Within LDA, an Au5AgZn4(110) slab (P4/mmm, #123) (6.4 Å film) is found to have a work function of 4.71 eV.
Within PBEsol, Rb2AuCuTe2 (C2/m, #12) is found to have a hole conductivity effective mass (directional harmonic mean) of 0.325 m₀, a G_Hill of 4.13 GPa, a Hill Young's modulus EH of 11.24 GPa, a Poisson's ratio (Voigt–Reuss–Hill average) of 0.362 and a longitudinal sound velocity vl (polycrystalline) of 1.949 km/s.
Within SCAN+rVV10, Nb2WTiO8 (Cmmm) (remark: doubtful: it includes the strain energy of another functional's geometry) is found to have a heat of formation of -2.77 eV/atom.
Within PBEsol, the (110) surface of CaYAgAl (F-43m) (12.8 Å film) is found to have an average DOS within approximately ±0.2 eV of the Fermi level of 0.777 states/eV per atom.
A substitutional iridium impurity at the molybdenum site (Ir_Mo) (site 1 of 2) in delta-molybdenum mononitride (P63mc, #186) (12.5% Ir) was studied in r2SCAN, where its average DOS within approximately ±0.4 eV of the Fermi level equals 0.348 states/eV per atom.
Within HSE06, a HfFe4Ge6(001) slab (I-42m, #121) (13.0 Å film) (remark: doubtful: it includes the strain energy of another functional's geometry) is found to have a surface energy σ of 2.02 J/m2.
A neutral cobalt vacancy (V_Co) (site 1 of 3) in Mn6Co5Pt (Immm, #71) (24-atom cell, from the pure elements) was studied in PBEsol, where its E_f equals 1.73 eV.
Within SOGGA, UCrC2 (Pnma, #62) is found to have an average DOS within approximately ±0.4 eV of the Fermi level of 1.017 states/eV per atom.
The (110) surface of W2PtPd3 (Pmm2) (9.0 Å film) was studied in PBEsol, where its work function equals 5.21 eV.
Within SOGGA11, a substitutional tellurium impurity at the tin site (Te_Sn) in ilmenite-type zinc tin trioxide (1 in 8) (remark: doubtful: it includes the strain energy of another functional's geometry) is found to have a substitutional energy of 3.07 eV.
Within HSE12s, a thin film exposing the (0001) face of Sc3Zr (about 8 Å thick) is found to have a theoretical bandgap energy of 0.00 eV.
Within MACE-MPA-0 (machine-learned potential), a substitutional aluminum impurity at the silicon site (Al_Si) (7-fold site) in Pd2AuSi4 (R-3m, #166) (1 in 28) is found to have a substitutional energy of -1.12 eV.
Within TASK, NaAcPb2Se3S (Imm2, #44) is found to have an average electron effective mass of 0.31 m₀.
Within r2SCAN, Hf3FePt12 (P4/mmm, #123) is found to have an average DOS within approximately ±0.4 eV of the Fermi level of 0.388 states/eV per atom, a spin polarization P close to the Fermi level of -24.39 % and a maximum local spin moment of 3.707 Bohr magnetons.
a Ti2Cr2C3(001) slab (C2/m, #12) (14.4 Å film) was studied in PBEsol, where its average DOS within approximately ±0.2 eV of the Fermi level equals 0.598 states/eV per atom, its spin polarization P close to the Fermi level equals -0.55 % and its maximum local spin moment equals 1.089 Bohr magnetons.
Within HSE06, a PdNi3(10-10) slab (R-3m, #166) (5.2 Å film) is found to have a theoretical bandgap energy of 0.00 eV.